Computed values

According to r2SCAN meta-GGA, IrSn₁₁Ba₄O₁₆ [P1] (remark: the magnetic order is undecided) has a magnetization M of 0.03 μ_B/atom.

At the r2SCAN meta-GGA level, Ir2TaGa [P4/mmm] shows a modulus of elasticity in shear of 128 GPa and a modulus of elasticity in tension of 333 GPa.

At the a hydrogen-like model (on r2SCAN+rVV10's band mass) level, the Br(Te) defect in Bi₃AsTe₃ [P2₁/m] (remark: a hydrogen-like estimate) shows an EC − ED (HSE06) of 0.00 eV and a HSE06 ionization energy of the deepest defect level, measured from the nearer band edge of 0.00 eV.

At the r2SCAN meta-GGA level, the (0001) surface of SrAl2Sb2O7 [R32] shows an IP of 5.00 eV.

At the BEEF-vdW, on RPBE's structures level, the (110) surface of Ti2VMo2 [I4/mmm] (slab: large) shows a H adsorption energy (BEEF-vdW) of -0.83 eV.

According to r2SCAN+rVV10, the Bi₂SnMg (110) surface [I4̄2d] has an IP of 4.61 eV.

According to r2SCAN+rVV10, the (012) surface of SiC6P2H18Cl4 [P21/c] has a surface energy of 0.14 J/m^2.

At the an optimally tuned hybrid (PBE-based, with a spin-orbit correction) level, InAlTe3 [Cc] shows a computed energy difference ΔEg between the smallest direct and fundamental band gaps using the optimally tuned (OT) hybrid of 0.22 eV.

According to r2SCAN meta-GGA, TlRbSe₃ [P2₁/c] has a volume of 36.6 A^3/atom.

According to r2SCAN meta-GGA, NiOsSb4 [P2/m] has a volume of 21.6 A^3/atom.

At the r2SCAN+rVV10 level, InY₃N [Pm3̄m] shows a modulus of elasticity in shear of 72 GPa and a modulus of elasticity in tension of 171 GPa.

According to vdW-DF-cx, Sc₂GeTe₄ [R3̄m] has a magnetization M of 0.00 μ_B/atom.

According to r2SCAN meta-GGA, the ZrBiO₄ (011̄) surface [P1̄] has an IP of 6.07 eV.

According to r2SCAN meta-GGA, Ac3P2S [Immm] has a magnetization M of 0.00 μ_B/atom.

According to r2SCAN+rVV10, the neutral V(Sn) defect in Sn₃BaS₄ [Pm] has a ΔM_tot per vacancy of 0.00 μB.

At the r2SCAN meta-GGA level, ZnAg₂Mg [Fm3̄m] shows a heat of formation of -0.13 eV atom⁻¹.

At the r2SCAN meta-GGA level, the Zn₄CdS₅ (112̄0) surface [P6₃mc] shows an IP of 6.30 eV.

At the DFT (PBEsol) level, the RuTa₁₁Si₂₄ (021) surface [C2] shows a surface energy of 2.37 J/m^2.

At the DFT (PBEsol) level, InNi₂Y₂ [Cmmm] shows a mean E_vac for a set of vacancies of 1.79 eV.

At the HSE06+D3 level, CO (carbon monoxide) [Pnma] shows a computed electronic band gap of 7.67 eV.

At the r2SCAN, against HSE06's band edges level, the Zn(Sc) defect in Sc₂GeO₅ [C2/c] shows an acceptor level above the VBM of 1.41 eV and a depth of the deepest CTL from the closest band edge of 1.41 eV.

According to r2SCAN0, Sr6HfO8 [Fm-3m] has a volume of 17.1 A^3/atom.

At the HSE06 hybrid DFT level, Sr₃GeO₅ [I4cm] shows a computed smallest direct gap of 4.45 eV and a computed band gap in the presence of spin-orbit coupling of 4.45 eV.

According to r2SCAN meta-GGA, GaNi₆Te₂ [I4mm] has a modulus of elasticity in shear of 49 GPa and a modulus of elasticity in tension of 131 GPa.